Computed values

Crystal  Space group  System  Method  Result
C3H8N2O  P21/c, monoclinic  -  r2SCAN+rVV10 shifted to the HSE06 gap  n (λ = 589 nm, E nearly ⊥ bc) 1.54; refractive index for 589 nm light polarised parallel to the b-axis 1.58; refractive index at 6° from [001] at a wavelength of 589 nm 1.63
K2Ni3S4  Fddd  -  r²SCAN  K0 31 GPa
NH4H2PO3  P21/c, monoclinic  -  r2SCAN+rVV10  Vzz at the N nucleus -0.70 ×10²¹ V/m²; EFG asymmetry parameter η at the N site 0.25; magnitude of e²qQ/h at the N site 0.344 MHz; highest NQR transition frequency for N 0.280 MHz; Vzz at the P nucleus 3.87 ×10²¹ V/m²; EFG asymmetry parameter η at the P site 0.17
Rb3TmNb2O8  P-3m1, trigonal  -  r²SCAN  n-type DOS effective mass 1.8 m₀; effective DOS Nc (T = 300 K) 6.1e+19 cm⁻³; energy of the next conduction band above the lowest one 0.00 eV; mh 3.8 m₀; density of states effective mass of holes 8.7 m₀; VB effective density of states at 300 K 6.5e+20 cm⁻³
Ca3Au2Ge  Cmmm, orthorhombic  -  r²SCAN  number of electrons in occupied 5d states per Au atom 9.8; occupied Au 5d band centre relative to EF -4.57 eV; number of electrons in occupied 4s states per Ge atom 1.8; occupied Ge 4s band centre relative to EF -7.96 eV; number of electrons in occupied 4p states per Ge atom 3.8; occupied Ge 4p band centre relative to EF -1.61 eV
Hf3CoRhCuAl3  P-6  -  r²SCAN  net magnetization 0.036 T; electron spin polarisation at εF 8 %
LiEuLuS3  C2/m  -  r²SCAN  ħω_p 0.64 eV; √⟨v_F²⟩ 1.23 ×10⁵ m/s; product of electrical resistivity ρ and carrier mean free path λ 267 ×10⁻¹⁶ Ω m²; lowest plasma frequency ωp 0.46 eV; maximum Drude plasma frequency 0.86 eV; ρλ product along the best axis 154 ×10⁻¹⁶ Ω m²
BaTmNpO6  P-31c  -  r²SCAN  valence-band hole effective mass within the ab plane 5.7 m₀; effective mass of holes in the c direction 3.0 m₀
Bi4VTe7  P-3m1, trigonal  -  r2SCAN+rVV10  spin splitting between the valence band edges 0.35 eV; opposite-spin CBM relative to the overall CBM 0.01 eV
Mg2Zn2Al3  C2/m  -  r²SCAN  real part ε1 of the complex permittivity for 633 nm light -24; imaginary permittivity ε″ at 633 nm 34
Ti5PtSb3  P63/mcm, hexagonal  -  r²SCAN  number of electrons in occupied 5p states per Sb atom 3.7; occupied Sb 5p band centre relative to EF -3.87 eV
Ta4Pt5Ge5  I-4, tetragonal  -  r²SCAN  first-neighbor distance r(Ta–Pt) 2.55 angstrom; first-neighbor distance r(Pt–Ge) 2.57 angstrom
Ca2GaAl3  R-3m, rhombohedral  -  r²SCAN  G-modulus 45.3 GPa; elastic modulus (E) 109 GPa; Poisson's coefficient ν 0.20; theoretical density 3.06 g/cm3; K 60.2 GPa; elastic anisotropy (universal index) 0.00
Sr2CoO4  Cmce  -  r2SCAN+U  K0 117 GPa
Cr2IrTe6  C2/m  193Ir Mössbauer spectrum  r2SCAN+rVV10  isomeric shift of iridium referred to Ir metal -0.58 mm/s
Ga2SiS  I-42d, tetragonal  -  r2SCAN shifted to the HSE06 gap  calculated absorption onset energy minus bandgap 0.16 eV; E_onset (direct absorption, α = 10/μm) 2.68 eV; α at 589 nm (direct transitions only) 0.00 per μm; η_max of an ideal 0.5 μm thick solar cell (direct transitions only) 15.4 %
C14H18Br4GeN2  C2/m, monoclinic  -  r²SCAN  bandgap (r2SCAN, SOC not included) 2.16 eV
C4H4AgF4N2NbO  Cmce, orthorhombic  -  r2SCAN+rVV10  splitting of the top two valence bands 0.00 eV
Gd2Ru2Ir3B4  Fmmm  -  r²SCAN  first-neighbor distance r(Ir–B) 2.12 angstrom; first-neighbor distance r(Ru–B) 2.21 angstrom; first-neighbor distance r(Gd–Ir) 3.06 angstrom
KV(SO4)2  R-3, rhombohedral  -  r2SCAN+U  C11 95.1 GPa; C12 9.0 GPa; C13 15.4 GPa; C33 22.7 GPa; C44 26.9 GPa; C14 9.1 GPa
Ag2AlCr2S6  C2/m  -  r²SCAN  Vzz at the Cr nucleus 3.07 ×10²¹ V/m²; EFG asymmetry parameter η at the Cr site 0.46; magnitude of e²qQ/h at the Cr site 11.1 MHz; highest NQR transition frequency for Cr 5.76 MHz
SrCa6Mg6  Immm  -  r²SCAN  real part ε1 of the complex permittivity for 633 nm light -9.7; imaginary permittivity ε″ at 633 nm 4.5
Nb3Mo(PO4)6  R3, rhombohedral  -  r2SCAN+U  calculated minimum direct band gap 1.73 eV
CaPd2Zn9  I41/amd  -  r²SCAN  ħω_p 4.11 eV; √⟨v_F²⟩ 4.58 ×10⁵ m/s; product of electrical resistivity ρ and carrier mean free path λ 14.8 ×10⁻¹⁶ Ω m²; lowest plasma frequency ωp 3.99 eV; maximum Drude plasma frequency 4.17 eV; ρλ product along the best axis 14.4 ×10⁻¹⁶ Ω m²
V12RuGa3  Pmmm  -  r²SCAN  ⟨q_Bader⟩(V) 0.46 e; ⟨q_Bader⟩(Ru) -1.99 e; ⟨q_Bader⟩(Ga) -1.17 e
Ba5ZrN4F2  Amm2, orthorhombic  -  r²SCAN  splitting of the top two valence bands 0.00 eV
BiGaRh2S6  P21/m, monoclinic  -  r²SCAN  magnitude of e²qQ/h at the Ga site 22.7 MHz; highest NQR transition frequency for Ga 12.8 MHz
SrCaLa2Ru  P4/mmm, tetragonal  -  r²SCAN  number of electrons in occupied 5d states per La atom 2.4; occupied La 5d band centre relative to EF -1.50 eV; number of electrons in occupied 4f states per La atom 0.2; occupied La 4f band centre relative to EF -1.52 eV; number of electrons in occupied 4d states per Ru atom 7.6; occupied Ru 4d band centre relative to EF -2.10 eV
BaPtAl  P4/nmm, tetragonal  -  r2SCAN+rVV10  width of the photon-energy range with hyperbolic dispersion 0.07 eV; average interband ε₂ between 800 and 2500 nm 23
La2YBi3  Immm, orthorhombic  -  r2SCAN+rVV10  C11 96.3 GPa; C12 15.3 GPa; C13 54.2 GPa; C22 134 GPa; C23 15.5 GPa; C33 95.4 GPa
Mg2PdCu  P4/mmm, tetragonal  -  r²SCAN  real part ε1 of the complex permittivity for 633 nm light -12; imaginary permittivity ε″ at 633 nm 6.1
In2TiO5  Cmcm  -  HSE06  calculated minimum direct band gap 4.48 eV; calculated electronic band gap Eg with SOC included 4.17 eV